Simulation summary

vdW-DF-cx run on Ba₂SrPbSe₄ (P2/m) finished: volume = 32.5 Å3/atom
r2SCAN+rVV10 run on CsKSb₂O₄ (C2) finished: me* = 0.78 m_0
r²SCAN run on Ba₆SnPb₂Ge₃ (C2) finished: volume = 37.3 Å3/atom
PBEsol run on Ti₂ZrMo₂ (R3̄m) finished: volume = 16.9 Å3/atom
PET-MAD-S 1.6 (machine-learned potential) run on Au₃AsSe₄ (P4̄3m) finished: volume = 22.2 Å3/atom
PET-OMat-S (machine-learned potential) run on HgCd₃O₄ (Pmmm), +3% uniaxial strain along [010] finished: lowest optical-branch frequency at the BZ center (negative for an imaginary mode) = 65.36 cm⁻¹
MACE-MPA-0 (machine-learned potential) run on TiIr (Cmmm), +1.5% biaxial strain in the (001) plane, other dimensions held finished: energy difference ΔE with respect to the unstrained lattice = 10.00 meV per atom, avg. in-plane stress (+ = tension) = 6.877 GPa
PBEsol run on PdNiGe (P4/nmm) finished: formation enthalpy = -0.51 eV/atom